- Si(111), with one H on each top Si atom, etch step H2O2(g) → H2O (near the surface, with no covalent bond to it) + O (on its neighbour Si and the site's own Si), with the surface's Si-Si (the named bond) parted (the first reaction of H2O2 near the Si-Si back bond of (*Si)3SiH), 1.15 nm² cell: transition-state theory on rev-vdW-DF2//r2SCAN+rVV10 (remark: r2SCAN+rVV10 missed its lab check on barriers; a structure isn't fully relaxed; another bond may react more easily) log10 of the rate in s⁻¹ at which a free site reacts over the barrier with the gas at 1 Torr, 25 °C -8.5, log10 of the rate in s⁻¹ at which a free site reacts over the barrier with the gas at 1 Torr, 250 °C -3.8, log10 of the rate in s⁻¹ at which a free site reacts over the barrier with the gas at 1 Torr, 600 °C -1.1, log10 of the rate coefficient in s⁻¹ for crossing the activation barrier from the adsorbed state, 25 °C -0.9, log10 of the rate coefficient in s⁻¹ for crossing the activation barrier from the adsorbed state, 250 °C 4.6
- α-quartz SiO2(0001) with 9.7 geminal silanols per nm², etch step (*O)2Si(OH)2 + HF(g) → (*O)SiF(OH)2 + *OH (HF breaking the Si-O back bond), 1.44 nm² cell: transition-state theory on ωB97M-V//r2SCAN+rVV10 (remark: r2SCAN+rVV10 missed its lab check on barriers) log10 of the rate in s⁻¹ at which a free site reacts over the barrier with the gas at 1 Torr, 25 °C -17.0, log10 of the rate in s⁻¹ at which a free site reacts over the barrier with the gas at 1 Torr, 250 °C -8.7, log10 of the rate in s⁻¹ at which a free site reacts over the barrier with the gas at 1 Torr, 600 °C -4.2, log10 of the rate coefficient in s⁻¹ for crossing the activation barrier from the adsorbed state, 25 °C -13.7, log10 of the rate coefficient in s⁻¹ for crossing the activation barrier from the adsorbed state, 250 °C -2.4, log10 of the rate coefficient in s⁻¹ for crossing the activation barrier from the adsorbed state, 600 °C 3.6
- otherwise H-terminated 4H-SiC(0001̄) with bilayer steps, reaction SiCl3CH3(g) → SiCl2CH3* + Cl* (dissociative adsorption; SiCl2CH3 goes to the C atom and Cl to the Si atom) at an atom of a step's edge and a top atom bonded to it (bare Si and bare C), slab model with a 2.62 nm² lateral cell: transition-state theory on HSE06-D3(BJ)//r2SCAN+rVV10 (remark: r2SCAN+rVV10 missed its lab check on barriers) decadic logarithm of the rate per available site in 1/s, from the gas phase over the barrier, at 1 Torr and 1100 °C 2.6, decadic logarithm of the rate per available site in 1/s, from the gas phase over the barrier, at 1 Torr and 1350 °C 2.4, decadic logarithm of the rate per available site in 1/s, from the gas phase over the barrier, at 1 Torr and 1600 °C 2.3, lg(k/s⁻¹), adsorbed state → TS, at 1100 °C 11.2, lg(k/s⁻¹), adsorbed state → TS, at 1350 °C 11.3, lg(k/s⁻¹), adsorbed state → TS, at 1600 °C 11.3
- Cl-covered Si(001)-2×1, with one Ge atom just under the site, reaction GeH4(g) + Cl* → H* + GeH3Cl(g) (exchange with a surface group; the two bonds swap partners) at a surface Si atom, 2.36 nm² cell: transition-state theory on ωB97M-V//r2SCAN+rVV10 (remark: not checked against measurements) decadic logarithm of the rate per available site in 1/s, from the gas phase over the barrier, at 1 Torr and 400 °C -9.1, decadic logarithm of the rate per available site in 1/s, from the gas phase over the barrier, at 1 Torr and 600 °C -6.3, decadic logarithm of the rate per available site in 1/s, from the gas phase over the barrier, at 1 Torr and 800 °C -4.5, decadic logarithm of the rate per available site in 1/s, from the gas phase over the barrier, at 1 Torr and 1000 °C -3.2
- H/Ge(111), reaction SiH2Cl2(g) + H* → SiHCl2* + H2(g) (exchange with a surface group; the two bonds swap partners) at a surface Ge atom, slab model with a 1.25 nm² lateral cell: transition-state theory on rev-vdW-DF2//r2SCAN+rVV10 (remark: not checked against measurements) decadic logarithm of the rate per available site in 1/s, from the gas phase over the barrier, at 1 Torr and 300 °C -15.0, decadic logarithm of the rate per available site in 1/s, from the gas phase over the barrier, at 1 Torr and 400 °C -12.4, decadic logarithm of the rate per available site in 1/s, from the gas phase over the barrier, at 1 Torr and 500 °C -10.5, lg(k/s⁻¹), adsorbed state → TS, at 300 °C -5.5, lg(k/s⁻¹), adsorbed state → TS, at 400 °C -2.8
- H-terminated Ge(001)-(2×1) except at the reaction site, reaction Si2H6(g) → SiH3* + SiH3* (dissociative adsorption; SiH3 goes to the Ge atom and SiH3 to the Sn atom) at the two atoms of one dimer (bare Ge and bare Sn), slab model with a 2.56 nm² lateral cell: transition-state theory on rev-vdW-DF2//r2SCAN+rVV10 (remark: r2SCAN+rVV10 missed its lab check on barriers) decadic logarithm of the rate per available site in 1/s, from the gas phase over the barrier, at 1 Torr and 300 °C 0.7, decadic logarithm of the rate per available site in 1/s, from the gas phase over the barrier, at 1 Torr and 400 °C 0.8, decadic logarithm of the rate per available site in 1/s, from the gas phase over the barrier, at 1 Torr and 500 °C 0.9, lg(k/s⁻¹), adsorbed state → TS, at 300 °C 8.1, lg(k/s⁻¹), adsorbed state → TS, at 400 °C 8.7, lg(k/s⁻¹), adsorbed state → TS, at 500 °C 9.1
- clean Si(001)-(2×1) with one Sb atom in the nearest equivalent top-layer site not bonded to the reaction site, reaction GeH4(g) → GeH3* + H* (dissociative adsorption) at the two atoms of one dimer (bare Si and bare Si), slab model with a 2.36 nm² lateral cell: transition-state theory on rev-vdW-DF2//r2SCAN+rVV10 (remark: r2SCAN+rVV10 missed its lab check on barriers) decadic logarithm of the rate per available site in 1/s, from the gas phase over the barrier, at 1 Torr and 400 °C 2.4, decadic logarithm of the rate per available site in 1/s, from the gas phase over the barrier, at 1 Torr and 600 °C 2.6, decadic logarithm of the rate per available site in 1/s, from the gas phase over the barrier, at 1 Torr and 800 °C 2.7, decadic logarithm of the rate per available site in 1/s, from the gas phase over the barrier, at 1 Torr and 1000 °C 2.8, lg(k/s⁻¹), adsorbed state → TS, at 400 °C 9.6, lg(k/s⁻¹), adsorbed state → TS, at 600 °C 10.2
- β-Si3N4(0001) with 6.0 NH2 and 6.0 NH per nm², reaction N-SiH2(NHtBu)* + NH3 → N-SiH2(NH2)* + tBuNH2 (co-reactant's ligand exchange; following N-H* + SiH2(NHtBu)2 → N-SiH2(NHtBu)* + tBuNH2; the grafted Si is bonded to one NH of the surface), 1.50 nm² cell: transition-state theory on ωB97M-V//r2SCAN+rVV10 (remark: r2SCAN+rVV10 missed its lab check on barriers) decadic logarithm of the rate per available site in 1/s, from the gas phase over the barrier, at 1 Torr and 100 °C -14.3, decadic logarithm of the rate per available site in 1/s, from the gas phase over the barrier, at 1 Torr and 200 °C -11.0, decadic logarithm of the rate per available site in 1/s, from the gas phase over the barrier, at 1 Torr and 300 °C -8.7, decadic logarithm of the rate per available site in 1/s, from the gas phase over the barrier, at 1 Torr and 400 °C -7.2, lg(k/s⁻¹), adsorbed state → TS, at 100 °C -8.6, lg(k/s⁻¹), adsorbed state → TS, at 200 °C -4.4
- clean (110) face of GaAs, reaction PH3(g) → PH2* + H* (dissociative adsorption; PH2 goes to the Ga atom and H to the As atom) at two top atoms that surface each other across a trough (bare Ga and bare As), slab model with a 1.35 nm² lateral cell: transition-state theory on r2SCAN+rVV10 (remark: this method missed its lab check on barriers) decadic logarithm of the rate per available site in 1/s, from the gas phase over the barrier, at 1 Torr and 400 °C 3.3, decadic logarithm of the rate per available site in 1/s, from the gas phase over the barrier, at 1 Torr and 550 °C 3.2, decadic logarithm of the rate per available site in 1/s, from the gas phase over the barrier, at 1 Torr and 700 °C 3.1, lg(k/s⁻¹), adsorbed state → TS, at 400 °C 7.9, lg(k/s⁻¹), adsorbed state → TS, at 550 °C 8.7, lg(k/s⁻¹), adsorbed state → TS, at 700 °C 9.3